| Compound | Case | Functional | Remark | Result |
|---|---|---|---|---|
| Si–Si bond oxidation by H2O2 in the presence of NH3 in water (SiH(SiH3)2-SiH3 cluster model of Si) | 3 further explicit waters, etchant at 1 mol/L, its parts already together, multistep oxidation | ωB97M-V/SMD//B3LYP-D4 | this method missed its lab check; the change with temperature is unreliable | maximum Gibbs energy rise from the reactants or any minimum to a later transition state at 80 °C 98.0 kJ mol⁻¹; log10 of the pseudo-first-order Eyring rate constant per bond in s⁻¹ at 80 °C and 1 mol/L preassociated etchant -1.6 |
| gas-phase silylation SiHCl3 + SiHCl3 → Si2Cl6 + H2 | - | ωB97M-V//ωB97X-D3(BJ) | not checked against measurements | reaction enthalpy ΔH_r (298 K) 19.2 kJ mol⁻¹; ΔG of reaction at 100 °C and 1 bar 39.8 kJ mol⁻¹; ΔG of reaction at 200 °C and 1 bar 46.0 kJ mol⁻¹; ΔG of reaction at 300 °C and 1 bar 52.1 kJ mol⁻¹; ΔG of reaction at 400 °C and 1 bar 58.1 kJ mol⁻¹ |